| Compound | Case | Theory | Remark | Result |
|---|---|---|---|---|
| cyclo[CH2CH2CH2CHCH] adsorbed on Ni/Si-terminated NiSi(010) (axes b < a < c) | - | rev-vdW-DF2 | - | closest C(ads)–Si(surf) contact 1.93 angstrom; longest C-C bond length in the adsorbate 1.56 angstrom |
| adsorbed CH₂CHCCH on Co/Si-terminated CoSi₂(110) | - | rev-vdW-DF2 | - | closest C(ads)–Si(surf) contact 1.86 angstrom; closest C(ads)–Co(surf) contact 2.10 angstrom; maximum C–H bond distance in the adsorbate 1.10 angstrom; longest C-C bond length in the adsorbate 1.45 angstrom |
| cyclic CH₂CH₂CH₂CHCH adsorbed on the Si-terminated (101̄1) surface of hexagonal MoSi₂ | - | rev-vdW-DF2 | - | closest C(ads)–Si(surf) contact 1.92 angstrom; longest C-C bond length in the adsorbate 1.56 angstrom |
| ring-C6 adsorbed on Si-terminated C54-TiSi2(111) | ring-C6: a ring of bare carbon atoms | rev-vdW-DF2 | the surface itself rearranges | closest C(ads)–Si(surf) contact 1.84 angstrom; closest C(ads)–Ti(surf) contact 2.21 angstrom; longest C-C bond length in the adsorbate 1.46 angstrom |